Computed values

Q: What does r2SCAN give for As1 Ca1 Rh1 (Pnma)?
A: The density is 6.44 g/cm3, the cohesion energy is 4.44 eV atom⁻¹ and the DOS at EF is 0.44 per eV per atom.

Q: What does PBE give for Cr1 Mg2 O6 W1 (R3)?
A: The density is 5.88 g/cm3, the cohesion energy is 5.67 eV atom⁻¹ and the DOS at EF is 0.22 per eV per atom.

Q: What does r2SCAN give for Mn2 Np1 (Fd-3m)?
A: The density is 11.14 g/cm3, the signed distance to the hull of all other phases (positive above) is 41 meV per atom, the cohesion energy is 3.63 eV atom⁻¹ and the DOS at EF is 1.01 per eV per atom.

Q: What does r2SCAN give for O3 Yb1 Zr1 (Pnma)?
A: The density is 8.06 g/cm3 and the cohesion energy is 6.82 eV atom⁻¹.

Task: estimate the r2SCAN result for RbZnScF6 (Pmma).
Answer: density 3.80 g/cm3, signed distance to the hull of all other phases (positive above) 28 meV per atom and cohesion energy 4.72 eV atom⁻¹

Q: What does r2SCAN give for AuCu3-type MgPd3?
A: The density is 9.39 g/cm3, the signed distance to the hull of all other phases (positive above) is 8 meV per atom, the cohesion energy is 3.97 eV atom⁻¹ and the DOS at EF is 0.91 per eV per atom.

Task: estimate the r2SCAN result for KNaTa2O6 (Fm-3m).
Answer: density 6.91 g/cm3, signed distance to the hull of all other phases (positive above) 14 meV per atom and cohesion energy 6.39 eV atom⁻¹

Task: estimate the r2SCAN result for B1 C5 La1 (Amm2).
Answer: density 4.52 g/cm3, signed distance to the hull of all other phases (positive above) 34 meV per atom, cohesion energy 7.12 eV atom⁻¹ and DOS at EF 0.11 per eV per atom

Task: estimate the r2SCAN result for B3 Na1 Si1 (R-3m).
Answer: density 2.35 g/cm3, signed distance to the hull of all other phases (positive above) -63 meV per atom and cohesion energy 5.02 eV atom⁻¹

Q: What does PBE give for rock-salt GdTe?
A: The density is 7.73 g/cm3, the cohesion energy is 4.49 eV atom⁻¹ and the DOS at EF is 1.23 per eV per atom.

Q: What does HSE06 give for Li4Mg2AlSi (P-4m2)?
A: The density is 1.60 g/cm3 and the signed distance to the hull of all other phases (positive above) is 36 meV per atom.

Task: estimate the r2SCAN+rVV10 result for Bi3 Li4 Mg1 Sc1 (R3m).
Answer: density 5.92 g/cm3, signed distance to the hull of all other phases (positive above) 24 meV per atom and cohesion energy 2.86 eV atom⁻¹